First-principles data

ordered CuGa0.2Al0.8 (P4/mmm)
functional: PET-OMat-S (machine-learned potential)
formation energy per atom: -0.13 eV per atom

C18H8S4 (P2_1/c)
functional: rVV10
formation energy per atom: -0.02 eV per atom

Sn2InAu12 (I4/m)
functional: DFT (PBEsol)
formation energy per atom: -0.08 eV per atom

Cu3Pt4 (R3)
functional: DFT (PBEsol)
formation energy per atom: -0.11 eV per atom